Computed values

Formula & Symmetry & Theory & Result \\
\hline
sodium magnesium arsenide (Na₃MgAs) & P4/nmm, no. 129 & phonons alone in r²SCAN, at 300 K & mean free path of electrons at 300 K in r2SCAN, with any correction for spin-orbit coupling 21.2 nm; phonon-limited resistivity at 300 K 16.28 μΩ cm \\
trigonal platinum dibismuthide & P31m, no. 157 & the Boltzmann equation for a metal (on r²SCAN's electron-phonon coupling, with PBEsol's spin-orbit correction) & mean free path of electrons at 300 K in r2SCAN, with any correction for spin-orbit coupling 7.0 nm; phonon-limited resistivity at 300 K in r2SCAN, with any correction for spin-orbit coupling 74.30 μΩ cm; resistivity at 300 K of a square wire 8 nm wide in r2SCAN, with any correction for spin-orbit coupling 83.2 μΩ cm; Drude lifetime of the electrons at 300 K in r2SCAN, with any correction for spin-orbit coupling 11.3 fs; ratio of the highest to the lowest resistivity by direction 1.47; phonon-limited resistivity at 300 K along the best direction 58.35 μΩ cm \\